Calculated properties

Q: What does r2SCAN give for H3IrSc (Cmcm)?
A: The average imaginary part of the interband relative permittivity (800–2500 nm) is 2.9.

Q: What does r2SCAN give for GaMg4Sn3Sr2 (P-4m2)?
A: The average imaginary part of the interband relative permittivity (800–2500 nm) is 11.

Q: What does r2SCAN give for IrNiTa2 (I4/mmm)?
A: The average imaginary part of the interband relative permittivity (800–2500 nm) is 36.

Q: What does r2SCAN give for B2Nb2Ru (P4/mbm)?
A: The average imaginary part of the interband relative permittivity (800–2500 nm) is 46.

Q: What does r2SCAN give for La2MgPt4Sb3 (P-4m2)?
A: The average imaginary part of the interband relative permittivity (800–2500 nm) is 27.

Task: estimate the r2SCAN result for Cr5Ir (P4/mmm).
Answer: average imaginary part of the interband relative permittivity (800–2500 nm) 25

Task: estimate the r2SCAN result for Au7GaSr2 (P-4m2).
Answer: average imaginary part of the interband relative permittivity (800–2500 nm) 41

Task: estimate the r2SCAN result for P4PdSr3 (Immm).
Answer: average imaginary part of the interband relative permittivity (800–2500 nm) 7.0

Task: estimate the r2SCAN result for PScTi (P4/nmm).
Answer: average imaginary part of the interband relative permittivity (800–2500 nm) 26

Task: estimate the r2SCAN result for CaGa12Ir6 (R-3m).
Answer: average imaginary part of the interband relative permittivity (800–2500 nm) 30

Task: estimate the r2SCAN result for Al3Au7 (P63mc).
Answer: average imaginary part of the interband relative permittivity (800–2500 nm) 51

Task: estimate the r2SCAN result for Au2MgPd3 (Cmmm).
Answer: average imaginary part of the interband relative permittivity (800–2500 nm) 31